{"formula": "CaLaAgTe3", "sg": "P21/m", "case": "(010) surface, 6.5 Å film", "xc": "HISS+SOC", "remark": "doubtful: it includes the strain energy of another functional's geometry", "surface formation energy [J/m²]": 0.72}
{"formula": "Mg2Ir3Sb", "sg": "No. 164", "case": "(10-10) surface plane, 3.8 Å slab", "xc": "rev-vdW-DF2", "D(E) averaged from about 0.2 eV below to about 0.2 eV above EF [states/eV per atom]": 1.113}
{"formula": "CsAgTeS3", "sg": "No. 14", "case": "(001) surface plane, 12.2 Å slab", "xc": "vdW-DF3-opt1", "remark": "doubtful: it includes the strain energy of another functional's geometry", "surface formation energy [J/m²]": 0.61}
{"formula": "ordered In0.625Ga0.375P0.75As0.25", "sg": "No. 6", "case": "neutral antisite Ga on the In sublattice (GaIn) (site 2 of 5), 32-atom simulation cell", "xc": "r²SCAN", "computed widest band gap in the vicinity of the Fermi level [eV]": 0.574, "computed electronic gap between occupied and empty levels [eV]": 0.574}
{"formula": "YZn2Ga2", "sg": "No. 139", "case": "(100) surface plane, 12.1 Å slab", "xc": "vdW-DF3-opt2", "D(E) averaged from about 0.2 eV below to about 0.2 eV above EF [states/eV per atom]": 0.379}
{"formula": "RhPd3Ge4", "sg": "No. 6", "case": "neutral missing Pd atom (VPd) (site 3 of 3), relative to the pure elements, supercell of 32 atoms", "xc": "GGA-PBEsol", "formation energy [eV]": 1.84}
{"formula": "SrRhCoAs2", "sg": "No. 119", "case": "(100) surface plane, 5.9 Å slab", "xc": "HSE12", "D(E) averaged from about 0.2 eV below to about 0.2 eV above EF [states/eV per atom]": 0.315}
{"formula": "RhPt5Pd4", "sg": "No. 123", "case": "(110) surface plane, 3.9 Å slab", "xc": "r2SCAN+SOC", "D(E) averaged from about 0.2 eV below to about 0.2 eV above EF [states/eV per atom]": 1.546}
{"formula": "Mn6GaGe", "sg": "No. 187", "xc": "PBEsol+DMFT", "maximum PM-phase persistent d-shell moment [μ_B]": 1.521, "maximum instantaneous local moment of a d shell [μ_B]": 2.423}
{"formula": "Y4PtSe2S", "sg": "No. 10", "case": "neutral missing S atom (VS), 32-atom simulation cell", "xc": "r²SCAN", "mean radial shift ⟨Δr⟩ of the defect's first neighbours (negative if inward) [Å]": -0.014, "largest displacement of a host atom [Å]": 0.068}
{"formula": "Pd4Sn", "sg": "No. 43", "xc": "GGA-PBEsol", "cell volume per atom [Å^3/atom]": 15.7}
{"formula": "CsHgBrI2", "sg": "No. 11", "case": "(010) surface plane, 10.1 Å slab", "xc": "HSE", "computed smallest direct gap [eV]": 3.259}
{"formula": "V6PtGa", "sg": "Pm-3", "case": "neutral Pt vacancy, 32-atom cell", "xc": "r²SCAN", "mean radial shift ⟨Δr⟩ of the defect's first neighbours (negative if inward) [Å]": -0.057, "largest displacement of a host atom [Å]": 0.066}
{"formula": "TlZnCl3", "sg": "No. 12", "case": "(001) surface plane, 9.7 Å slab", "xc": "HSE", "ionization energy [eV]": 7.84}
{"formula": "HfSTe", "sg": "No. 6", "case": "two-dimensional structure, 1-layer-thick film", "xc": "LDA", "D(E) averaged from about 0.2 eV below to about 0.2 eV above EF [states/eV per atom]": 0.153}
{"formula": "ordered Mg0.5Zn0.5Sc", "sg": "No. 99", "case": "Al on the Zn site (AlZn), 1 out of 8", "xc": "OFR2", "D(E) averaged from about 0.4 eV below to about 0.4 eV above EF [states/eV per atom]": 0.924}
{"formula": "Cd2Zn4SSe5", "sg": "No. 8", "case": "Al on the Zn site (AlZn) (site 4 of 4), 1 out of 12", "xc": "GAM", "remark": "doubtful: it includes the strain energy of another functional's geometry", "substitution energy [eV]": 1.53}
{"formula": "Nb6Mo", "sg": "No. 12", "case": "(100) surface plane, 15.3 Å slab", "xc": "r2SCAN+SOC", "electron work function [eV]": 3.92}
{"formula": "Ti4AlC2S", "sg": "P-6m2", "case": "neutral Ti vacancy (site 1 of 2), 32-atom cell", "xc": "r²SCAN", "mean radial shift ⟨Δr⟩ of the defect's first neighbours (negative if inward) [Å]": 0.088, "largest displacement of a host atom [Å]": 0.089}
{"formula": "ordered HfIrCoIn0.5Al0.5", "sg": "No. 115", "case": "Rh on the Co site (RhCo), 1 out of 8", "xc": "r²SCAN", "unit-cell parameter a [Å]": 4.446, "c [Å]": 6.328, "mean distance between the dopant and its 14 nearest neighbours [Å]": 2.924, "relative change in volume per atom [%]": 0.559}
{"formula": "CuInAl", "sg": "Ima2", "case": "Zn substituting for Al, 12.5% Zn", "xc": "r²SCAN", "D(E) averaged from about 0.4 eV below to about 0.4 eV above EF [states/eV per atom]": 0.341}
{"formula": "Hf2TiInC", "sg": "No. 123", "case": "neutral antisite Ti on the In sublattice (TiIn), 30-atom simulation cell", "xc": "HSE", "D(E) averaged from about 0.4 eV below to about 0.4 eV above EF [states/eV per atom]": 0.492}
{"formula": "LaY2B6", "sg": "No. 166", "xc": "LDA (VWN)", "computed VBM–CBM gap [eV]": 0.00}
{"formula": "ordered Hf0.5Ti3.5Mo3", "sg": "No. 6", "xc": "HSE", "D(E) averaged from about 0.4 eV below to about 0.4 eV above EF [states/eV per atom]": 1.016}